Calculated properties

C<sub>12</sub>H<sub>10</sub>FN<sub>3</sub>O [P2<sub>1</sub>] by r2SCAN+rVV10 => mean electron mass 18.00 m_e
Ga<sub>4</sub>AgPd [Fddd] by r2SCAN => mean Bader basin volume (Pd) 20.2 Å³, mean Bader basin volume (Ag) 20.1 Å³, mean Bader basin volume (Ga) 16.5 Å³
InZr<sub>3</sub>N [Cmcm] by r2SCAN => mean interband ε2 from 800 to 2500 nm 23
CuAgI<sub>2</sub> [Pmn2<sub>1</sub>] by r2SCAN+rVV10 => electrons per atom (filled shells, Ag 4d) 9.9, band centre from the valence band top (filled shells, Ag 4d) -3.76 eV, electrons per atom (filled shells, Cu 3d) 9.9, band centre from the valence band top (filled shells, Cu 3d) -1.52 eV, electrons per atom (filled shells, I 5p) 5.4, band centre from the valence band top (filled shells, I 5p) -3.57 eV